DFT results

| formula | symmetry | system | method | result |
|---|---|---|---|---|
| indium aluminum telluride (InAlTe2) | R3m, no. 160 | - | r2SCAN+rVV10 with independent particles and HSE06's gap, at long wavelengths | Δn(ω→0) in the IPA 0.042; long-wavelength refractive index (IPA) 2.87 |
| Al2GeS | I-42d, no. 122 | - | strained cells' levels (r2SCAN, without spin-orbit coupling) | valence-band deformation potential 0.8 eV |
| cobalt phosphide (Co17P8) | Fm-3m, no. 225 | - | r2SCAN | E_f -0.4 eV per atom |
| Y-Mg compound YMg9 | Cmmm, no. 65 | - | r2SCAN | ρ 2.16 g/cm³; decomposition energy ΔE_d (compound minus competing phases) 14 meV/atom; cohesive energy E_c 1.98 eV per atom; electronic DOS g(E_F) 0.48 per eV per atom |
| SiSe2O6 | P42/m, no. 84 | - | HSE06+D3 | magnetic moment 0.0 Bohr magnetons per atom |
| tantalum vanadium cobalt germanide (TaVCo2Ge2) | R3m, no. 160 | temperature: 300 | Boltzmann equation in PET-MAD, on a structure that the potential relaxed and DFT didn't | mean phonon thermal conductivity κ_ph at 300 K from the Peierls-Boltzmann equation with a learned interatomic potential 13.68 W/(m K); phonon thermal conductivity in the direction of highest conductivity at 300 K from Boltzmann transport calculations with an ML potential 15.51 W/(m K); lattice thermal conductivity along the least conductive direction at 300 K (BTE, machine-learned potential) 10.02 W/(m K); κ_L,max/κ_L,min at 300 K (MLIP, BTE) 1.55; isotopically pure mean κ_L at 300 K (MLIP, BTE) 13.94 W/(m K); MLIP-predicted mean relative line width of the phonon modes at 300 K from the Peierls-Boltzmann equation 0.46 % |
| silver gold gallium telluride (AgAuGa2Te4) | I-4, no. 82 | - | r2SCAN+rVV10 | E_f -0.3 eV per atom |
| L12 Cu3Pd | - | (211) facet | PBEsol | surface energy 1.9 J/m^2 |
| SbAs9Cl26 | P-1, no. 2 | - | the Bethe-Salpeter equation (on r2SCAN's bands) | lowest singlet exciton binding energy from the Bethe–Salpeter equation 1.062 eV; E(S_1) − E(T_1) 1263.8 meV; splitting between the lowest singlet and the first non-dark singlet 439 meV; energy offset ΔE of the lowest optically bright exciton from the lowest singlet state 751 meV |
| calcium manganese germanide (Ca8MnGe) | P4/nmm, no. 129 | - | r2SCAN | maximum magnetic moment on an individual atom 3.84 Bohr magnetons; volume magnetization μ_0M 0.00 T; magnitude of the spin polarization at the Fermi level 0.00 %; energy change from FM to the most stable non-FM ordering -404 meV per magnetic atom |
| calcium gallate (CaGa2O4) | P4122, no. 91 | temperature: 300 | Boltzmann equation in PET-MAD, on a structure that the potential relaxed and DFT didn't | proportion of lattice thermal conductivity due to interband phonon tunnelling at 300 K (Boltzmann transport, machine-learned interatomic potential) 7.00 %; relative weight of the four-phonon channel in the scattering of phonons that carry heat, from MLIP-based Boltzmann transport at 300 K 3.0 %; κ-weighted median phonon MFP (MLIP, BTE, 300 K) 61.3 nm; a-axis lattice thermal conductivity at 300 K (BTE, machine-learned potential) 8.82 W/(m K); κ_ph,b (300 K, MLIP + BTE) 8.82 W/(m K); lattice thermal conductivity κ_L in the c direction at 300 K from the phonon BTE with a machine learning interatomic potential 11.19 W/(m K) |
| Zn-Tl compound Zn11Tl | I41/amd, no. 141 | - | r2SCAN | magnetic moment 0.0 Bohr magnetons per atom |